DFT results

When 2H-NbSe₂ (+1.5% [11̄00] uniaxial strain) is calculated with HSE06+D3(BJ), the computed energy band gap is 0.00 eV. In experiments on unstrained NbSe2 (P63/mmc), the band gap is 0 eV (a metal, no gap).
When Ag₃CeAs₂ (space group No. 164) is calculated with WC, the magnetization M is 0.15 Bohr magnetons per atom.
When C₄H₂N₂O₄ (space group No. 14) (under an applied pressure of 3 GPa) is calculated with DFT (LDA), the computed energy band gap is 1.93 eV.
We ran DFT-PBEsol on PbCdCu₂S₃Te (space group No. 8) and found that its density of states within about 0.2 eV of the Fermi energy is 0.302 states/eV per atom, its Hill-averaged shear modulus GH is 18.09 GPa, its aggregate Young's modulus Y (VRH) is 49.44 GPa, its ν_VRH is 0.367, its aggregate compressional wave velocity VP is 3.806 km s⁻¹ and its polycrystalline shear wave velocity is 1.747 km s⁻¹.